Simulation summary

Compound; Space group; System; Functional; Remark; Result
NbVO5; C2/m; Mo incorporated on the Nb sublattice (Mo_Nb), on 1 of 6 sublattice sites; DD-r2SCANH; -; "calculated occupied-unoccupied gap 2.444 eV; total magnetic moment per cell 1 μ_B; maximum local spin moment 0.651 μ_B"
inverse perovskite Ca3SnO; -; Bi incorporated on the Ca sublattice (Bi_Ca), on 1 of 21 sublattice sites; r²SCAN; -; calculated occupied-unoccupied gap 0.000 eV
MgPb2SSe2; P3m1; neutral Pb antisite on the S site (Pb_S), 24-site supercell; HSE; doubtful: the moment doesn't fit the electron count, so bands are partly filled on this k-mesh; "calculated occupied-unoccupied gap 0.000 eV; total magnetic moment per cell 1.75 μ_B; maximum local spin moment 0.419 μ_B"
HfPdSi; Pnma; Bi incorporated on the Si sublattice (Bi_Si), on 1 of 8 sublattice sites; HSE; -; calculated occupied-unoccupied gap 0.000 eV
Cu2CrSe4; I-42m; neutral Cr antisite on the Cu site (Cr_Cu), 35-site supercell; r²SCAN; -; calculated occupied-unoccupied gap 0.000 eV
Nb2AsP; P1; neutral P antisite on the Nb site (P_Nb) (site 1 of 4), 24-site supercell; HSE; -; calculated occupied-unoccupied gap 0.000 eV
TiBr2; -; vanadium incorporated on the Ti sublattice in a sheet, V doping level: 8.33%; GGA-PBEsol; -; calculated occupied-unoccupied gap 0.125 eV
InAl3As2Sb2; R3m; neutral Sb vacancy (V_Sb) (site 2 of 2), 32-site supercell; HSE; doubtful: a missing or small moment may come from starting with too little spin, or none; calculated occupied-unoccupied gap 0.000 eV
GeSb4Se4; P-3m1; Al substituting for Ge, 1 in 4; SCAN+rVV10; -; calculated occupied-unoccupied gap 0.000 eV
CdHg3SeTe3; Amm2; -; DFT-LDA; -; calculated occupied-unoccupied gap 0.000 eV
CaF2; Fm-3m; Ni incorporated on the Ca sublattice (Ni_Ca), on 1 of 8 sublattice sites; HSE; -; "calculated occupied-unoccupied gap 4.206 eV; total magnetic moment per cell 2 μ_B; maximum local spin moment 1.858 μ_B"
2H-MoSe2; -; Rh incorporated on the Mo sublattice (Rh_Mo), on 1 of 8 sublattice sites; r2SCANh; doubtful; calculated occupied-unoccupied gap 0.000 eV
tetragonal SrHfO3; -; vanadium incorporated on the Sr sublattice, on 1 of 8 sublattice sites; r²SCAN; doubtful: the cell's symmetry or starting geometry may have kept it from a lower structure; calculated occupied-unoccupied gap 1.432 eV
Ga2Al3N5; I-4m2; neutral N antisite on the Ga site (N_Ga), 50-site supercell; DFT-LDA; -; calculated occupied-unoccupied gap 0.320 eV
Mg2AgO6I; R3; neutral Mg interstitial (Mg_i), 40-site supercell; HSE; -; calculated occupied-unoccupied gap 1.792 eV
NbVI6; P-31m; neutral Cu interstitial, 24-atom cell; r2SCAN+D3(BJ); doubtful: the run may have ended in a false, metastable or unconverged electronic or spin state; calculated occupied-unoccupied gap 0.049 eV
In6AlN7; R3m; Sn substituting for Al, 1 in 4; GGA-PBEsol; -; calculated occupied-unoccupied gap 0.000 eV
In4Ga3AlP8; Pm; neutral Ga-on-P antisite (site 6 of 8), 32-atom cell; DFT-LDA; -; calculated occupied-unoccupied gap 0.000 eV
Ga6NP3As2; P1; neutral N-on-P antisite (site 2 of 3), 24-atom cell; N12; -; calculated occupied-unoccupied gap 0.000 eV
AgHg2GaSe4; I-42m; -; revTPSS; -; calculated occupied-unoccupied gap 0.082 eV
Ag2In2Se3Te; C2; -; DFT-LDA; -; calculated occupied-unoccupied gap 0.121 eV
SrZnBiSb; C2/m; neutral Sr vacancy (V_Sr), 32-site supercell; GGA-PBEsol; -; calculated occupied-unoccupied gap 0.000 eV
Ga2SiS; I-42d; Ge incorporated on the Ga sublattice (Ge_Ga), on 1 of 20 sublattice sites; HISS; -; "calculated occupied-unoccupied gap 0.909 eV; total magnetic moment per cell 1 μ_B; maximum local spin moment 0.230 μ_B"
ZnPVO5; C2/c; neutral P vacancy (Vac_P), 32-site supercell; r2SCAN+D3(BJ); -; calculated occupied-unoccupied gap 0.513 eV
In8P3As4Sb; R3m; -; GGA-PBEsol; -; calculated occupied-unoccupied gap 0.000 eV
In3Ga5Se6S2; P3m1; neutral S antisite on the Se site (S_Se) (site 1 of 6), 48-site supercell; rVV10; -; calculated occupied-unoccupied gap 0.079 eV
In4P3As; Pm; neutral P vacancy (site 1 of 6), 32-atom cell; GGA-PBEsol; -; calculated occupied-unoccupied gap 0.000 eV
CuBC4N4; P-43m; Ta incorporated on the Cu sublattice (Ta_Cu), on 1 of 4 sublattice sites; GW (G₀W₀@r2SCAN); -; calculated occupied-unoccupied gap 1.900 eV
hexagonal MoTe2; -; Lu incorporated on the Mo sublattice (Lu_Mo), on 1 of 8 sublattice sites; HSE; -; calculated occupied-unoccupied gap 0.000 eV
TeOF2; Pca21; N incorporated on the O sublattice (N_O), N doping level: 25%; HSE06+D3(BJ); -; "calculated occupied-unoccupied gap 1.940 eV; total magnetic moment per cell 1 μ_B; maximum local spin moment 0.732 μ_B"
antiperovskite Ti3InN; -; Zr incorporated on the Ti sublattice (Zr_Ti), Zr doping level: 4.17%; BEEF-vdW; -; calculated occupied-unoccupied gap 0.000 eV
CaMn2SnO6; R3; Co incorporated on the Mn sublattice (Co_Mn) (site 2 of 2), on 1 of 8 sublattice sites; BEEF-vdW; -; calculated occupied-unoccupied gap 0.149 eV